First-principles data

1. V8AlGe2 (001) surface (No. 12), 11.2 Å film: r²SCAN+D3(BJ)-ATM (remark: doubtful) calculated bandgap 0.0 eV
2. beta-BiFeO3 (Pnma), (100) surface, 8.3 Å film: GGA-PBEsol (remark: not the ground state) DOS within ~0.2 eV of EF 0.505 states/eV per atom, spin polarization near EF -61.78 %
3. Pb3SSe2 (P-1), neutral Pb vacancy (site 1 of 4), 24-atom cell, from the pure elements: LDA formation energy 2.1 eV
4. Ge15C (No. 1), neutral Ge monovacancy (site 2 of 15), 32-atom cell: GFN1-xTB (tight binding) DOS within ~0.4 eV of EF 0.314 states/eV per atom